Calculated properties

ordered Cd<sub>0.25</sub>Zn<sub>0.75</sub>S (I-42m, No. 121), phosphorus atom occupying a sulfur lattice site (PS)
functional: r2SCAN, against HSE06's band edges
acceptor transition level of the dopant relative to the valence-band maximum: 1.12 eV
ionization energy of the deepest defect level, measured from the nearer band edge: 1.12 eV

Cs<sub>2</sub>Cd<sub>3</sub>S<sub>4</sub> (Ibam, No. 72), (103) facet
functional: r2SCAN+rVV10
surface energy γ: 0.5 J m⁻²

BaNiAs<sub>2</sub>O<sub>7</sub> (P2<sub>1</sub>/c, No. 14)
functional: r2SCAN+U
bulk elastic modulus: 58 GPa

Nb<sub>3</sub>Rh (P4/mmm, No. 123), (211) facet
functional: DFT-r2SCAN
surface energy γ: 2.4 J m⁻²

Sn5As6 (P-3m1), (0001) surface
functional: DFT-r2SCAN
surface energy γ: 0.3 J m⁻²

LiV<sub>3</sub>O<sub>4</sub> (R-3m, No. 166)
functional: DFT-r2SCAN
average surface energy of the equilibrium crystal shape: 1.17 J m⁻²
flatness of the crystal's equilibrium form: 1.36
crystal elongation from the Wulff construction: 1
equilibrium morphology sphericity: 0.83
ΔE<sub>f</sub> (5 nm particle): -2.270 eV/atom

NiCu<sub>6</sub>Ge (P4/mmm, No. 123), (001) facet, non-spin-polarized
functional: DFT-r2SCAN
work function: 4.5 eV

SrLuCuS3 (Cmcm)
functional: DFT-r2SCAN
bulk elastic modulus: 63 GPa

Cs<sub>2</sub>Au (P-3m1, No. 164)
functional: r2SCAN+rVV10
sliding energy barrier: 0.30 meV/Å^2
interlayer slip barrier (harder-to-shear interface if there are two): 0.30 meV/Å^2

OsC<sub>2</sub>O<sub>2</sub>I<sub>2</sub> (Pbca, No. 61)
functional: DFT-r2SCAN
atomic volume: 27 Å3/atom

BaSrSn (Pnma)
functional: DFT-PBEsol
heat of formation: -0.7 eV/atom

Cs<sub>6</sub>TlPb<sub>5</sub>Br<sub>18</sub> (P-1, No. 2)
functional: r2SCAN+rVV10
bulk elastic modulus: 18 GPa

YSc<sub>3</sub>O<sub>6</sub> (Ia-3, No. 206)
functional: DFT-HSE06
calculated smallest valence-to-conduction band separation at the same k-point: 5.48 eV
calculated band gap including spin-orbit coupling: 5.43 eV
ρ<sub>calc</sub>: 4.22 g cm⁻³
energy above the convex hull of competing phases: 33 meV atom⁻¹

disodium tetrachloromercurate (Fd-3m, No. 227)
functional: r2SCAN+rVV10
calculated energy band gap: 3.0 eV

Rb<sub>4</sub>Ta<sub>5</sub>W<sub>10</sub>N<sub>20</sub> (Amm2, No. 38)
functional: DFT-r2SCAN
heat of formation: -0.7 eV/atom

GeMoAs23Te24Se23 (P1)
functional: r2SCAN+rVV10
net magnetization: 0.0 μ_B/atom